Calculated properties

With a mean-field microkinetic model on optB88-vdW//rev-vdW-DF2 (worse than guessing on published processes), we obtain for deposition of iridium on Ir(211) by thermal ALD cycles of Ir(CF3COCHCOCF3)(CO)2/O2/H2 (doses: 10 Pa for 2 s then 100 Pa for 10 s then 100 Pa for 10 s, with 5 s purges, hfac: hexafluoroacetylacetonate) (remark: this model missed its lab check; every site acts as a step edge in the model; the precursor already loosens a ligand as it lands; the model has no sink for the precursor's carbon, so any that stays limits growth; self-limited growth) a net number of Ir atoms deposited per unit area per cycle at 300 °C of 3.2 atoms/nm².